According to DFT-PBEsol, a 2-atom W cluster on bare Si0.5Ge0.5(100), with buckled dimers (p(2×2)) (lowest form found, including any reaction with the surface) (remark: the same calculation in r2SCAN+rVV10 missed its lab check; it reacts with the surface, and a lower structure may well be missing) has a formation energy per atom relative to the bulk metal of 2.05 eV and a cohesive energy per atom of the adsorbed cluster, including its bonding to the surface, vs. free atoms (positive = bound) of 7.09 eV.
According to DFT-PBEsol, Re_3 cluster on monolayer MoS₂ (lowest form found, unreacted with the surface) (remark: the same calculation in r2SCAN+rVV10 missed its lab check; rests on an intact structure that is metastable against reacting with the surface) has a formation energy per atom relative to the bulk metal of 4.01 eV and a cohesive energy per atom of the adsorbed cluster, including its bonding to the surface, vs. free atoms (positive = bound) of 4.78 eV.
At the rev-vdW-DF2 level, Co_2 supported on non-terminated Si(100) with a p(2×2) buckled-dimer structure (lowest form found, unreacted with the surface) (remark: the same calculation in r2SCAN+rVV10 missed its lab check; an atom lies within the surface; the lowest form lies wholly beneath the top layer; rests on an intact structure that is metastable against reacting with the surface; the flat form isn't level) shows a formation energy per atom relative to the bulk metal of 0.91 eV and a cohesive energy per atom of the adsorbed cluster, including its bonding to the surface, vs. free atoms (positive = bound) of 4.26 eV.
According to rev-vdW-DF2, a 4-atom Nb cluster on bare rutile TiO2(110) (lowest form found, unreacted with the surface) (remark: the same calculation in r2SCAN+rVV10 missed its lab check; rests on an intact structure that is metastable against reacting with the surface; a cluster changed between flat and heaped in this method; depends on the slab's thickness) has a formation energy per atom relative to the bulk metal of 1.23 eV and a dissociation energy into adsorbed 2-atom and 2-atom clusters of 1.87 eV.
At the rev-vdW-DF2 level, a 2-atom Al nanocluster on β-Si₃N₄(101̄0) whose surface holds 4.5 NH₂ and 4.5 NH per nm² (lowest form found, unreacted with the surface) (remark: the same calculation in r2SCAN+rVV10 missed its lab check) shows a formation energy per atom relative to the bulk metal of 1.72 eV and a cohesive energy per atom of the adsorbed cluster, including its bonding to the surface, vs. free atoms (positive = bound) of 1.63 eV.
According to DFT-PBEsol, Ag_4/SiO₂(101) (α-cristobalite, 2.4 OSiMe3 nm⁻², 2.4 OH nm⁻²) (lowest form found, unreacted with the surface) (remark: the same calculation in r2SCAN+rVV10 missed its lab check; may include a change of the surface itself; an atom lies within the surface; a cluster changed between flat and heaped in this method; the flat form isn't level) has a formation energy per atom relative to the bulk metal of 1.57 eV, a cohesive energy per atom of the adsorbed cluster, including its bonding to the surface, vs. free atoms (positive = bound) of 1.52 eV and a dissociation energy into adsorbed 2-atom and 2-atom clusters of 0.89 eV.
According to DFT-PBEsol, a 3-atom W cluster on the bare m-WO₃(001) surface (lowest form found, unreacted with the surface) (remark: the same calculation in r2SCAN+rVV10 missed its lab check; may include a change of the surface itself; an atom lies within the surface; rests on an intact structure that is metastable against reacting with the surface; the flat form may be barely stable, or a saddle; the flat form isn't level) has a formation energy per atom relative to the bulk metal of 2.06 eV and a cohesive energy per atom of the adsorbed cluster, including its bonding to the surface, vs. free atoms (positive = bound) of 7.09 eV.
According to RPBE, Pd_3 adsorbed on pristine CoSi₂(111) with an outermost Si-Co-Si trilayer (lowest form found, unreacted with the surface) (remark: the same calculation in r2SCAN+rVV10 missed its lab check; this method wrongly makes the bulk metal magnetic) has a formation energy per atom relative to the bulk metal of -0.55 eV.
At the r²SCAN+rVV10 level, Al(111)-supported Pd3 cluster (lowest form found, unreacted with the surface) (remark: this method missed its lab check; this method wrongly makes the bulk metal magnetic) shows a formation energy per atom relative to the bulk metal of -0.31 eV.
According to DFT-PBEsol, a 2-atom Co cluster on the bare m-ZrO₂(1̄11) surface (lowest form found, unreacted with the surface) (remark: the same calculation in r2SCAN+rVV10 missed its lab check) has a formation energy per atom relative to the bulk metal of 2.66 eV and a cohesive energy per atom of the adsorbed cluster, including its bonding to the surface, vs. free atoms (positive = bound) of 3.16 eV.
According to rev-vdW-DF2, a 6-atom Ta cluster on monolayer MoTe2 (lowest form found, unreacted with the surface) (remark: the same calculation in r2SCAN+rVV10 missed its lab check) has a formation energy per atom relative to the bulk metal of 2.64 eV, a cohesive energy per atom of the adsorbed cluster, including its bonding to the surface, vs. free atoms (positive = bound) of 5.62 eV and a dissociation energy into adsorbed 4-atom and 2-atom clusters of 6.18 eV.